DFT results

Formula & Space group & Functional & Calculated bandgap energy [eV] \\
\hline
ScInW2O8 & P-3m1 & DFT (r2SCAN) & 3.57 \\
CaAg2In & I4/mmm & HISS & 0.00 \\